DFT results

GW (G₀W₀@r²SCAN) gives CaGeO3 perovskite [Pnma] a computed lowest direct bandgap of 4.60 eV, a quasiparticle weight at the valence band maximum of 0.78, a QP renormalization factor Z_CBM of 0.82, a computed band gap including spin-orbit coupling of 4.53 eV and a computed E_g^dir (with SOC) of 4.60 eV.